r²SCAN with spin–orbit coupling gives wurtz-stannite Cu2HgSiS4 a valence-band spin splitting of 1 meV, a valence-band spin-splitting constant of 0.06 eV Å and a spin splitting Δ_CB of 0.00 meV. r²SCAN with spin–orbit coupling predicts that LiMgPSe4 (space group I-4) has a valence-band spin splitting of 0.00 meV, a valence-band spin-splitting constant of 0.05 eV Å and a spin splitting Δ_CB of 0.00 meV. r²SCAN with spin–orbit coupling gives BiAuOTe (space group P4/nmm) a valence-band spin splitting of 0.00 meV, a valence-band spin-splitting constant of 0.00 eV Å, a spin splitting Δ_CB of 0.00 meV and a spin-splitting strength α in the conduction band of 0.00 eV Å. r²SCAN with spin–orbit coupling predicts that C7H6K3N3O4PbS3 (space group P21/m) has a valence-band spin splitting of 0.00 meV, a valence-band spin-splitting constant of 0.00 eV Å, a spin splitting Δ_CB of 0.00 meV and a spin-splitting strength α in the conduction band of 0.00 eV Å. r²SCAN with spin–orbit coupling predicts that Ac2GeCl2 (space group P-3m1) has a valence-band spin splitting of 0.00 meV, a valence-band spin-splitting constant of 0.00 eV Å, a spin splitting Δ_CB of 0.00 meV and a spin-splitting strength α in the conduction band of 0.00 eV Å. r²SCAN with spin–orbit coupling gives Ba3Sb2O (space group Pbam) a valence-band spin splitting of 0.00 meV, a valence-band spin-splitting constant of 0.00 eV Å, a spin splitting Δ_CB of 0.00 meV and a spin-splitting strength α in the conduction band of 0.00 eV Å. r²SCAN with spin–orbit coupling gives Cu(NH3)2Br (space group C2/c) a valence-band spin splitting of 0.00 meV, a valence-band spin-splitting constant of 0.00 eV Å, a spin splitting Δ_CB of 0.00 meV and a spin-splitting strength α in the conduction band of 0.00 eV Å. r²SCAN with spin–orbit coupling gives Ge3Cl5F (space group Cm) a valence-band spin splitting of 17 meV, a valence-band spin-splitting constant of 0.07 eV Å, a spin splitting Δ_CB of 26 meV and a spin-splitting strength α in the conduction band of 0.17 eV Å. r²SCAN with spin–orbit coupling gives ordered PtSe1.5S0.5 (space group P-3m1) a valence-band spin splitting of 0.00 meV, a valence-band spin-splitting constant of 0.00 eV Å, a spin splitting Δ_CB of 0.00 meV and a spin-splitting strength α in the conduction band of 0.00 eV Å. r²SCAN with spin–orbit coupling gives RbIrCdH6 (space group P312) a valence-band spin splitting of 620 meV and a spin splitting Δ_CB of 13 meV. r²SCAN with spin–orbit coupling predicts that CuPdGaO4 (space group Imma) has a valence-band spin splitting of 0.00 meV, a valence-band spin-splitting constant of 0.00 eV Å, a spin splitting Δ_CB of 0.00 meV and a spin-splitting strength α in the conduction band of 0.00 eV Å. r²SCAN with spin–orbit coupling gives Ba2SrWO6 (space group Fm-3m) a valence-band spin splitting of 0.00 meV, a valence-band spin-splitting constant of 0.00 eV Å, a spin splitting Δ_CB of 0.00 meV and a spin-splitting strength α in the conduction band of 0.00 eV Å. r²SCAN with spin–orbit coupling gives SnH6C2OSF2 (space group P-1) a valence-band spin splitting of 0.00 meV, a valence-band spin-splitting constant of 0.00 eV Å, a spin splitting Δ_CB of 0.00 meV and a spin-splitting strength α in the conduction band of 0.00 eV Å. r²SCAN with spin–orbit coupling predicts that HfTiGe2O8 (space group I-4m2) has a valence-band spin splitting of 0.00 meV and a spin splitting Δ_CB of 0.00 meV. r²SCAN with spin–orbit coupling predicts that Na4Lu(CO3)3F (space group Cc) has a valence-band spin splitting of 0.00 meV and a spin splitting Δ_CB of 0.00 meV. r²SCAN with spin–orbit coupling predicts that NbN (space group I41md) has a valence-band spin splitting of 18 meV and a spin splitting Δ_CB of 42 meV.